DFT results

| Formula | Space group | System | Theory | Remark | Result |
|---|---|---|---|---|---|
| SiC₃O₈ | C2, monoclinic | - | WC | doubtful | hole effective mass (harmonic mean over directions) 2.683 m_0 |
| Sr3Bi2 | R-3c | - | r2SCAN meta-GGA | - | hole effective mass (harmonic mean over directions) 0.347 m_0 |
| Sb4S2SeTe3 | Cm | - | GAM | - | hole effective mass (harmonic mean over directions) 0.287 m_0 |
| SrTaNO2 | I4cm | - | GGA-PBEsol | - | hole effective mass (harmonic mean over directions) 0.530 m_0; polycrystalline shear modulus in the Voigt-Reuss-Hill approximation 105.1 GPa; Hill-averaged Young's modulus 257.2 GPa; C11 306.8 GPa; C12 96.08 GPa; C13 97.74 GPa |
| AgNCO | P2₁/m, monoclinic | - | vdW-DF-C09 | - | hole effective mass (harmonic mean over directions) 1.610 m_0 |
| K₂RbTlCd₂Si₂S₈ | P222, orthorhombic | - | WC | - | hole effective mass (harmonic mean over directions) 1.762 m_0 |
| Cd₄Zn₂Se₃STe₂ | Cm, monoclinic | - | r2SCAN meta-GGA | - | hole effective mass (harmonic mean over directions) 0.213 m_0 |
| Li₂TeI₆ | R-3, rhombohedral | - | r²SCAN+rVV10+SOC | - | hole effective mass (harmonic mean over directions) 1.162 m_0 |
| Ag₂Al₂SSe₃ | C2, monoclinic | - | r2SCAN meta-GGA | doubtful | hole effective mass (harmonic mean over directions) 0.589 m_0 |
| Mo₄S₂Te₃Se₃ | Pm, monoclinic | - | HSE06 hybrid DFT | - | hole effective mass (harmonic mean over directions) 1.031 m_0 |
| Li2PbF6 | P-31m | - | GGA-PBEsol | doubtful | hole effective mass (harmonic mean over directions) 5.757 m_0 |
| ilmenite-type CuVO₃ | R-3, rhombohedral | - | TASK | doubtful | hole effective mass (harmonic mean over directions) 2.942 m_0 |
| La₂YIn₃Se₄S₂ | P-1, triclinic | - | r2SCAN meta-GGA | - | hole effective mass (harmonic mean over directions) 0.353 m_0; enthalpy of mixing ΔH_mix from the C2/m end members La₂YIn₃S₆ and La₂YIn₃Se₆ -2.330 meV/atom |
| Cs₂NaScH₆ | Fm-3m, cubic | - | r2SCAN meta-GGA | - | hole effective mass (harmonic mean over directions) 1.706 m_0 |
| Mg2MnI4Br2 | C2/m | - | rVV10 | doubtful | hole effective mass (harmonic mean over directions) 0.868 m_0 |
| Al₆As₅N | P31m, trigonal | - | DFT-LDA | - | hole effective mass (harmonic mean over directions) 0.297 m_0 |
| Sb₃AsN₄O₄ | P1, triclinic | - | r2SCAN meta-GGA | - | hole effective mass (harmonic mean over directions) 2.415 m_0; polycrystalline shear modulus in the Voigt-Reuss-Hill approximation 13.52 GPa; Hill-averaged Young's modulus 34.80 GPa; enthalpy of mixing ΔH_mix from the Cc end members SbNO and AsNO -0.831 meV/atom; Poisson's ratio from the Hill-averaged bulk and shear moduli 0.287; vL (polycrystal) 3.302 km s⁻¹ |
| Cs₂CaCd₂S₄ | C2/m, monoclinic | - | MS1 | - | hole effective mass (harmonic mean over directions) 0.995 m_0 |
| SrSnF6 | Fm-3m | - | GGA-PBEsol | doubtful | hole effective mass (harmonic mean over directions) 5.806 m_0 |
| LiTaCoAl | F-43m | - | GGA-PBEsol | - | hole effective mass (harmonic mean over directions) 0.455 m_0; polycrystalline shear modulus in the Voigt-Reuss-Hill approximation 109.9 GPa; Hill-averaged Young's modulus 269.6 GPa; C11 279.9 GPa; C12 106.2 GPa |
| SiSe2 | P-4m2 | - | SCAN+rVV10 | doubtful | hole effective mass (harmonic mean over directions) 0.708 m_0 |
| YSc₃GaN₅ | Imm2, orthorhombic | - | r2SCAN meta-GGA | - | hole effective mass (harmonic mean over directions) 0.428 m_0 |
| ZrBrCl | R3m | sheet, 2 layers | rVV10 | - | hole effective mass (harmonic mean over directions) 0.467 m_0 |
| PbSn5SeS5 | P1 | - | r2SCAN meta-GGA | doubtful: it relaxed to a cell whose proportions differ from the given one's by over 8% | hole effective mass (harmonic mean over directions) 0.435 m_0; enthalpy of mixing ΔH_mix from the C2/m end members PbSn₅Se₆ and PbSn₅S₆ -8.137 meV/atom |